Calculated properties

| Compound | Case | Functional | Remark | Shortest bond from adsorbate O to surface Mo [Å] | Shortest bond from adsorbate Al to surface O [Å] | Largest change in Al-O bond length on adsorption [Å] | Largest change in C-O bond length on adsorption [Å] | Largest change in Al-C bond length on adsorption [Å] |
|---|---|---|---|---|---|---|---|---|
| AlMe2(OiPr) adsorbed on Mo(110), with half a layer of O in threefold hollows (2×1) | coverage 0.89 per nm², intact | r2SCAN+rVV10 | at best metastable, as a reacted form is lower in r2SCAN+rVV10 | 2.29 | 1.85 | 0.213 | 0.071 | 0.016 |